DFT results

When Mn substituting for Zn (site 1 of 2) in BeCd3Zn2Te6 (P1) (1 in 4) is calculated with HSE06, the calculated largest energy gap near the Fermi level is 1.940 eV, the calculated energy of the lowest unoccupied state relative to the highest occupied state is 1.940 eV, the net spin magnetic moment per cell is 5 μ_B and the largest local magnetic moment (spin contribution) is 4.616 μ_B.